First-principles data

(20-21) grain boundary in ruthenium doped interstitially with sulfur at position 3
functional: PET-MAD (a learned potential)
segregation energy per defect: 0.0162 eV
boundary energy: 0.834 J/m²
excess volume: 0.605 Å

a Σ9(221) grain boundary in Cu with C in hole 3, in a 2-fold cell
functional: DFT-r2SCAN
segregation energy per defect: -0.652 eV
boundary energy: 0.594 J/m²
excess volume: 0.334 Å
specific resistance: 0.3724 fΩ m²

Si(001)/SiO$_{2}$ interface model A, Si migration path CH$_{2}$-Si(4+)-O (one O replaced by CH$_{2}$, around #7, Si-O-Si 131 and 134 deg)
functional: DFT-HSE06
formation energy relative to the atom in crystalline Si: 4.79 eV
energy change in the hop: -1.34 eV
migration barrier: 0.885 eV

the insertion of AlF into H3Si-SnH3
functional: CCSD(T) (PySCF, jul-cc-pV(D+d)Z)
insertion barrier: 124.63 kJ/mol
reaction energy: -47.87 kJ/mol

reaction in which AlH inserts into the bond between H$_{3}$Si and OH
functional: CCSD(T) at the basis limit
binding energy of the complex: 41.40 kJ/mol
insertion barrier: 8.72 kJ/mol
reaction energy: -169.24 kJ/mol

C for Ge in plane 2 (site 5, with 3 Ge and 1 Si as neighbours) at a contact of amorphous Ti0.50(Si,Ge)0.50 on Si0.5Ge0.5, wide sample 9
functional: DFT-r2SCAN
volume added by the dopant: -14.4 Å³
energy left once the dopant is taken out: 0.0021 eV
volume change left once the dopant is taken out, in size: 0.061 Å³

reaction in which Si(OH)(SiH$_{3}$) inserts into the bond between H$_{3}$Si and SiH$_{3}$
functional: CCSD(T) at the basis limit
insertion barrier: 23.74 kJ/mol
reaction energy: -178.68 kJ/mol
singlet-triplet gap of the attacker: 119.64 kJ/mol

(10-13) grain boundary in Ru, second form, with C in hole 1 and S for its tight atom
functional: PET-MAD (a learned potential)
segregation energy per defect: -1.03 eV
boundary energy: -0.567 J/m²
excess volume: 0.790 Å

a Σ3(112) grain boundary in Cu with S in hole 1 and O in hole 2 and O for its tight atom
functional: DFT-r2SCAN
segregation energy per defect: -0.726 eV
boundary energy: -1.55 J/m²
excess volume: 2.05 Å
specific resistance: 1.879 fΩ m²

Se_Si at the a-Ti$_{0.50}$Si$_{0.50}$/Si contact (sample 23, plane 2, site 4, neighbours: 2 Ti, 3 Si)
functional: a tunnelling model on HSE06 with spin–orbit coupling
log10 of the contact resistivity in Ω cm²: -9.23

In-on-Ge defect in atomic layer 3 (site 5, next to 2 Ge and 2 Si atoms) of the Si$_{0.5}$Ge$_{0.5}$/amorphous Ti$_{0.50}$(Si,Ge)0.50 junction, wide sample 7
functional: r2SCAN (VASP, relaxed)
segregation energy from the bulk: -0.321 eV
shift of the electron barrier: 0.0856 eV
volume added by the dopant: 0.245 Å³

the insertion of C(OCH3)2 into H3Si-PH2
functional: MP2 (PySCF)
binding energy of the complex: 12.43 kJ/mol
insertion barrier: 43.48 kJ/mol
reaction energy: -125.90 kJ/mol

As-doped a-Ti$_{0.50}$Si$_{0.50}$/Si contact (sample 11, dopant on Si site 1 in the film, coordination 6 Ti + 2 Si)
functional: PET-MAD (a learned potential, unrelaxed)
segregation energy from the bulk: 0.0628 eV

atomic oxygen on a Zr monolayer on Sc/Zr(0001)
functional: r2SCAN (VASP, free layers: 2, k points: 12, layers: 4)
O adsorption energy at 1/4 ML: -6.32 eV
O adsorption energy from 1/4 to 1/2 ML: -5.94 eV
O adsorption energy from 1/2 to 1 ML: -5.30 eV
change in work function at 1/4 ML: -0.19 eV
upright O vibration at 1/4 ML: 416 cm⁻¹

Sn-doped a-Ti$_{0.50}$Si$_{0.50}$/Si contact (sample 14, dopant on Si site 10 in the film, coordination 6 Ti + 3 Si)
functional: r2SCAN (VASP, relaxed)
segregation energy from the bulk: 1.09 eV
shift of the electron barrier: -0.0209 eV
volume added by the dopant: 5.48 Å³

reaction in which Al(CH$_{3}$) inserts into the bond between H$_{3}$Si and SiH$_{3}$
functional: OrbMol (a learned potential, on PBE0 structures)
insertion barrier: 105.92 kJ/mol
reaction energy: -100.39 kJ/mol
singlet-triplet gap of the attacker: 135.27 kJ/mol

Si hopping along Si⁰-Si²⁺-O at a rough Si(001)/SiO2 interface (entry 27: Si-Si 2.45 Å, Si-O-Si 142°) at -1.0% strain
functional: PET-MAD (a learned potential)
formation energy relative to the atom in crystalline Si: 3.19 eV
energy change in the hop: -0.757 eV

oxygen on Ru(0001), after 3 L of O2 at 300 K
functional: PET-MAD (a learned potential)
adsorption energy of the last O atoms: -2.78 eV
mean O adsorption energy: -3.39 eV

I hopping along S(for O)-Ge(for Si⁴⁺)-O in amorphous SiO2, model A (around 116: Si-O-Si 154° and 141°)
functional: PET-MAD (a learned potential)
formation energy relative to the atom in crystalline Si: -0.00819 eV
migration barrier: 0.44 eV

oxygen on -4.9%-strained Ni_ML/Cu/Ru(0001)
functional: PET-MAD (a learned potential)
O adsorption energy at 1/4 ML: -3.97 eV
O adsorption energy from 1/4 to 1/2 ML: -3.07 eV
O adsorption energy from 1/2 to 1 ML: -1.47 eV
upright O vibration at 1/4 ML: 487 cm⁻¹

Σ5(210) grain boundary in Cu with S in hole 1 and its tight atom taken out, in a 2-fold cell
functional: r2SCAN (our DFT code, on a learned potential's structure)
specific resistance: 0.6999 fΩ m²

oxygen migrating by the Si²⁺–O–Si⁴⁺ pathway in model B of the +6.0%-strained Si(001)–SiO$_{2}$ interface (across 32, 168° Si–O–Si angle)
functional: PET-MAD (a learned potential)
energy change in the hop: 0.000 eV
migration barrier: 1.90 eV

S-doped a-Ti$_{0.50}$Si$_{0.50}$/Si contact (sample 19, dopant on Si site 10 in the film, coordination 6 Ti + 2 Si)
functional: PET-MAD (a learned potential, unrelaxed)
segregation energy from the bulk: -0.664 eV

In substituting for Si in plane 4 (site 4, 4 Si neighbors) at the a-Ti$_{0.50}$Si$_{0.50}$/Si interface, sample 3
functional: HSE06 with spin–orbit coupling
segregation energy from the bulk: -1.08 eV
shift of the electron barrier: 0.695 eV